The reaction Ru(chd)(CO)3 → Ru(CO)3* + chd* (Ru(chd)(CO)3 = tricarbonyl(1,3-cyclohexadiene)ruthenium) at a full inhibitor layer of aniline (bound by aniline → C6H6N* + ½ H2; 5.4 per nm²) on bare (111) face of copper (1.48 nm² cell, gas at 10 Pa) was studied in transition-state theory on rev-vdW-DF2//r²SCAN+rVV10 (remark: not checked against measurements; a surface atom is drawn up, over an unknown barrier; from a constrained structure, not a true saddle; with estimated vibrations), where its k$_{B}$ T² d ln k/dT for the reaction from the adsorbed state at 250 °C equals 3.19 eV, its common logarithm of the forward reaction rate coefficient (per second, from the adsorbed state) at 250 °C equals -16.7 and its log10 of the reaction probability per impingement at T = 250 °C equals -32.0. The reaction MoO2Cl2 → MoOCl2* + O* at a full inhibitor layer of butanethiol (bound by BuSH → C4H9S* + H*; 4.4 per nm²) on bare NiSi(010) surface, indexed in Pnma with b as the shortest axis (1.13 nm² cell) was studied in rev-vdW-DF2//r²SCAN+rVV10 (remark: not checked against measurements; other bonds change too; the slab has a lower form), where its E(adsorbed products) − E(separated reactants) equals -0.90 eV. H2 adsorbed on methylated amorphous SiO2 (a model of SiOCH), with 2.8 Si-CH3 and 1.4 OH per nm², carrying the product of O-H* + Mo(NMe2)4 → O-Mo(NMe2)3* + HNMe2 (1.45 nm² cell, gas at 10 Pa) was studied in transition-state theory on ωB97M-V//r²SCAN+rVV10 (remark: not checked against measurements; a bond of the adsorbed molecule is much longer than in the gas; one patch of a glass that a learned potential made; the slab may have a lower form), where its lg θ$_{eq}$ for molecular adsorption at 250 °C, with no reactions considered equals -11.9. Within optB88-vdW//r²SCAN+rVV10, the reaction Ru(dmpd)* + H2 → RuH* + Hdmpd on hydroxylated monoclinic ZrO2(-111), with 4.5 bridging OH per nm², carrying the product of O-H* + Ru(dmpd)2 → O-Ru(dmpd)* + Hdmpd (1.33 nm² cell) (remark: not checked against measurements; the precursor's own reaction is doubtful) is found to have a transition-state energy referenced to the reactants at infinite separation of 0.55 eV, an E(adsorbed products) − E(separated reactants) of 0.23 eV and an annealed-surface reaction energy, separated reactants to separated products of 3.00 eV. The reaction [C6H6N]* + WOCl4 → Cl* + [C6H6N]WOCl3 at a full inhibitor layer of aniline (bound by aniline + OH* → C6H6N* + H2O; 4.5 per nm²) on amorphous Al$_{2}$O$_{3}$ with 7.2 OH/nm² (1.11 nm² cell, gas at 10 Pa) was studied in transition-state theory on r²SCAN+rVV10 (remark: not checked against measurements; from a constrained structure, not a true saddle; one patch of a glass that a learned potential made; the constraint may raise the top; the slab has a lower form; with estimated vibrations), where its k$_{B}$ T² d ln k/dT for the reaction from the adsorbed state at 400 °C equals 2.15 eV, its log10 of the attempt frequency for reaction from the adsorbed state in s⁻¹ at 400 °C equals 12.8, its common logarithm of the forward reaction rate coefficient (per second, from the adsorbed state) at 400 °C equals -3.3 and its log10 of the reaction probability per impingement at T = 400 °C equals -17.2. The reaction O-H* + ZrCl4 → O-ZrCl3* + HCl at a full inhibitor layer of aniline (bound by aniline + OH* → C6H6N* + H2O; 4.2 per nm²) on amorphous HfO$_{2}$ with 6.7 OH/nm² (1.19 nm² cell, gas at 10 Pa) was studied in transition-state theory on ωB97M-V//r²SCAN+rVV10 (remark: not checked against measurements; one patch of a glass that a learned potential made; with estimated vibrations), where its k$_{B}$ T² d ln k/dT for the reaction from the adsorbed state at 250 °C equals 0.97 eV, its common logarithm of the forward reaction rate coefficient (per second, from the adsorbed state) at 250 °C equals 3.8, its log10(k_−1/s⁻¹) for the reverse step at 250 °C equals 0.8 and its log10 of the reaction probability per impingement at T = 250 °C equals -8.0. Within HSE06-D3(BJ)//r²SCAN+rVV10, the reaction O-H* + RuCp2 → O-Ru(C5H5)* + CpH (RuCp2 = bis(cyclopentadienyl)ruthenium) on amorphous InGaZnO4 with 6.9 OH per nm² (1.16 nm² cell) (remark: r2SCAN+rVV10 missed its lab check on barriers; one patch of a glass that a learned potential made; the slab has a lower form) is found to have a barrier height measured from the adsorbed state of 2.17 eV and a transition-state energy referenced to the reactants at infinite separation of 1.07 eV. The reaction MoF6 → MoF5* + F* on Ru(0001) precovered with one monolayer of H in threefold fcc hollows (1.01 nm² cell) was studied in RPBE//r²SCAN+rVV10 (remark: not checked against measurements), where its E(adsorbed products) − E(separated reactants) equals 2.03 eV. MoO2Cl2 adsorbed on a full inhibitor layer of (dimethylamino)trimethylsilane (bound by SiMe3(NMe2) → SiC5H14N* + ½ H2; 2.0 per nm²) on bare tetragonal W$_{2}$N(001), β-Mo$_{2}$N-type (1.46 nm² cell) was studied in optB88-vdW//r²SCAN+rVV10 (remark: not checked against measurements; its electronic state is in doubt; the slab has a lower form), where its adsorption energy of the intact molecule, negative when bound equals -5.48 eV. The reaction Si-H* + Mo(NtBu)2(NMe2)2 → Si-Mo(NtBu)2(NMe2)* + HNMe2 (Mo(NtBu)2(NMe2)2 = bis(tert-butylimido)bis(dimethylamido)molybdenum) on dimerized Si(100)-(2×1) surface saturated with one H atom per dimer atom (2.36 nm² cell) was studied in rev-vdW-DF2//r²SCAN+rVV10 (remark: not checked against measurements), where its net reaction energy with reactants and products at infinite separation equals -0.42 eV. Within rev-vdW-DF2//r²SCAN+rVV10, the reaction Si-H* + Hf(NEtMe)4 → Si-Hf(NEtMe)3* + HNEtMe (Hf(NEtMe)4 = tetrakis(ethylmethylamido)hafnium) on fully H-covered 4H-SiC(0001) with one adatom on each top Si site (1.56 nm² cell) (remark: not checked against measurements; on the hexagonally stacked one of this polytype's two terraces) is found to have an E(adsorbed products) − E(separated reactants) of 0.20 eV, a net reaction energy with reactants and products at infinite separation of 0.64 eV, an annealed-surface reaction energy, separated reactants to separated products of 0.30 eV and a reaction energy for desorption of the gaseous product of 0.44 eV. Within transition-state theory on rev-vdW-DF2//r²SCAN+rVV10, the reaction MoCl5 → MoCl4* + Cl* at a full inhibitor layer of acetylacetone (enol) (bound by Hacac + OH* → C5H7O2* + H2O; 2.5 per nm²), less one molecule per cell, on disordered RuO2 layer on Ru(0001), with 3.8 OH per nm² (a model of ruthenium's native oxide) (1.57 nm² cell, gas at 10 Pa) (remark: not checked against measurements; its electronic state is in doubt; one patch of a glass that a learned potential made; with estimated vibrations) is found to have a k$_{B}$ T² d ln k/dT for the reaction from the adsorbed state at 400 °C of 0.84 eV, a common logarithm of the forward reaction rate coefficient (per second, from the adsorbed state) at 400 °C of 6.9 and a log10(forward TOF / s⁻¹) at 400 °C, without the back reaction of 4.1. Within rev-vdW-DF2//r²SCAN+rVV10, the reaction O-H* + Hf(NMe2)4 → O-Hf(NMe2)3* + HNMe2 (Hf(NMe2)4 = tetrakis(dimethylamido)hafnium) at a full inhibitor layer of 3-hexyne (bound by hexyne + H* → C6H11*; 3.1 per nm²), less one molecule per cell, on TiN(111) with θ(O) = 1 at the next N sites and θ(H) = 1/3 on top of the O (1.62 nm² cell) (remark: not checked against measurements; other bonds change too) is found to have an E(adsorbed products) − E(separated reactants) of 0.62 eV and a net reaction energy with reactants and products at infinite separation of -0.86 eV. The reaction Al(iBu)3 → Al(iBu)2* + iBu* (Al(iBu)3 = triisobutylaluminium) at a full inhibitor layer of aniline (bound by aniline → C6H6N* + ½ H2; 2.7 per nm²) on bare W(110) (1.48 nm² cell) was studied in rev-vdW-DF2//r²SCAN+rVV10 (remark: not checked against measurements; an unconfirmed saddle), where its transition-state energy referenced to the reactants at infinite separation equals 1.82 eV, its barrier height measured from the adsorbed state equals 3.00 eV and its ΔE$_{TS}$, inhibited minus uninhibited surface, each at its best site equals 4.41 eV. The reaction [C4H9O3P]H* + HfCl4 → [C4H9O3P]HfCl3* + HCl at a full inhibitor layer of butylphosphonic acid (bound by BuPO3H2 → PC4H10O3* + H*; 2.8 per nm²) on wurtzite CoO(0001) with 5.7 bridging OH per nm² (a model of cobalt's native oxide) (1.40 nm² cell, gas at 10 Pa) was studied in transition-state theory on r²SCAN+rVV10 (remark: not checked against measurements; a chelated product may be lower; from a constrained structure, not a true saddle; the rate leaves out the wait in a deeper state, so may be far too fast; the top is only an upper limit; the top may be a constrained point on the way into the layer; with estimated vibrations), where its log10(k_−1/s⁻¹) for the reverse step at 250 °C equals 5.3. The reaction O-H* + MoO2Cl2 → O-MoO2Cl* + HCl on hydroxylated rutile SnO$_{2}$(110) carrying 4.7 terminal OH per nm² and 4.7 bridging OH per nm² (1.29 nm² cell, gas at 10 Pa) was studied in transition-state theory on ωB97M-V//r²SCAN+rVV10 (remark: r2SCAN+rVV10 missed its lab check on sticking probabilities; sensitive to the slab's thickness), where its log10 of the net rate per site in s⁻¹ at 150 °C, for this reaction in the absence of competing ones equals 3.7, its log10 of the net rate per site in s⁻¹ at 250 °C, for this reaction in the absence of competing ones equals 2.9, its log10 of the net rate per site in s⁻¹ at 350 °C, for this reaction in the absence of competing ones equals 2.4 and its log10 of the net rate per site in s⁻¹ at 450 °C, for this reaction in the absence of competing ones equals 2.1.